[r2SCAN+rVV10] C₁₄H₁₇ClN₂O₃ (P1̄, no. 2): effective hole mass along a direction tilted 4° from the c axis = 3.1 m0, hole effective mass mh* at 7° from [100] = 28 m0
[DFT (r2SCAN)] Li₂CuScO₄ (I4̄m2, no. 119): mh* (ab plane) = 0.54 m0, hole effective mass along c = 6.8 m0
[r2SCAN+rVV10] AlSb₂Te₂BrCl₄ (C2/c, no. 15): mh* (∥ b) = 0.48 m0, hole effective mass along c = 0.71 m0, hole effective mass along a* = 25 m0
[r2SCAN+rVV10] C10H10Br2CdN2S2 (Fdd2): hole effective mass along c = 2.0 m0, hole eff. mass (a direction) = 2.3 m0, mh* (∥ b) = 40 m0